First-principles data

| Formula | Symmetry | Case | Method | Energy of the cheapest swap of two unlike atoms [eV] |
|---|---|---|---|---|
| wurtzite-derived Zn<sub>3</sub>MoN<sub>4</sub> | - | elements: metals | HSE | 4.32 |
| LuGaO<sub>3</sub> | P6<sub>3</sub>cm, hexagonal | elements: metals | HSE | 1.58 |
| ScCrBr<sub>6</sub> | P-31c, trigonal | elements: metals | r2SCAN+U+rVV10 | -0.11 |
| FeCo<sub>7</sub> | Fm-3m, cubic | elements: metals | r²SCAN | 0.05 |
| DyInO<sub>3</sub> | P6<sub>3</sub>cm, hexagonal | elements: metals | HSE | 1.10 |
| V<sub>3</sub>MoO<sub>6</sub> | R3, rhombohedral | elements: metals | r2SCAN+U | 0.00 |